Calculated properties

tetragonal Rb₂FBr in P4/mbm, +1% axial strain in the [100] direction by HSE06@PBE => calculated E_g 4.64 eV
orthorhombic B₂NP in Pmm2 by r2SCAN+D3(BJ) => calculated E_g 0.66 eV
cubic LiI (lithium iodide) in Fm3̄m, -1% isotropic strain within the (001) plane by DFT-PBE => calculated E_g 4.33 eV [experiment: unstrained LiI (Fm-3m): band gap = 5.9 eV]
hexagonal V₃Si (vanadium silicide) in P6₃/mmc by DFT (r2SCAN) => calculated E_g 0.00 eV [experiment: V3Si (phase not stated): band gap = 0 eV (a metal, no gap)]
rhombohedral Cu-Rh compound Cu₃Rh in R3̄m, keeping the Ru₃Rh lattice by DFT-PBE => calculated E_g 0.00 eV
tetragonal Ru₂Ag₂AlAs (ruthenium silver aluminum arsenide) in P4mm by DFT-PBE => calculated E_g 0.00 eV
thortveitite-type Zn₂P₂O₇ by DFT (LDA) => calculated E_g 3.88 eV
monoclinic GaIn₂BN₄ in Cm, under 4 GPa pressure by HSE06@PBE => calculated E_g 1.38 eV
tetragonal Cu₂InGaS₄ (copper indium gallium sulfide) in I4̄, keeping the Cu₂InGaSe₄ lattice by PBE+D3(BJ) => calculated E_g 0.00 eV
BaSeO3 in P21/m by rSCAN => calculated E_g 4.16 eV
orthorhombic Ta₂O₅ (tantalum oxide) in Pmm2 by HSE06@PBE => calculated E_g 3.85 eV [experiment: Ta2O5 (phase not stated): band gap = 4.0 eV (approximate)]
AlGa3P4 in P-43m, -1.2% biaxial strain in the (001) plane by HSE06@PBE => calculated E_g 2.13 eV
Rb3ScCl6 in Fm-3m by B3LYP => calculated E_g 5.97 eV
trigonal AgCuCl₂ (silver copper chloride) in P3m1, under 4 GPa pressure by HSEsol => calculated E_g 1.94 eV
Cd2SSe in P-4m2 by GW (G0W0@LDA) => calculated E_g 1.45 eV
In₂Ga₂Se₃Te, nanosheet, under an in-plane biaxial strain of +0.75% by DFT (r2SCAN) => calculated E_g 1.55 eV
cubic perovskite RbZnF₃ in Pm3̄m, ε_biax = +2% in the (110) plane, all other strains zero by PBE+D3 => calculated E_g 3.51 eV
hexagonal YScO₃ (yttrium scandium oxide) in P6₃/mmc by DFT (LDA) => calculated E_g 3.19 eV [experiment: YScO3 (phase not stated): band gap = 5.8 eV (film, co-sputtered on Ge)]
monoclinic MgZnW₂O₈ (magnesium zinc tungsten oxide) in P2, -2.4% axial strain in the [001] direction by DFT-PBE => calculated E_g 3.07 eV
tetragonal Pb₂TiSnO₆ (lead titanium tin oxide) in P4mm, +2% isotropic strain within the (001) plane by DFT (LDA) => calculated E_g 1.65 eV
cubic Y₂CdS₄ (yttrium cadmium sulfide) in Fd3̄m, under 1.5 GPa pressure by DFT-PBE => calculated E_g 1.02 eV
rhombohedral CdSnO₃ (cadmium tin oxide) in R32, +2.25% axial strain in the [11̄00] direction by GW (G0W0@PBEsol) => calculated E_g 1.33 eV [experiment: unstrained CdSnO3 (perovskite): band gap = 3.0 eV]
trigonal SnHf₃O₈ (tin hafnium oxide) in P3m1 by PBE0@PBE => calculated E_g 6.40 eV
rhombohedral Sc₂In₂GaN₅ (scandium indium gallium nitride) in R3m by hybrid DFT (HSE06) => calculated E_g 2.15 eV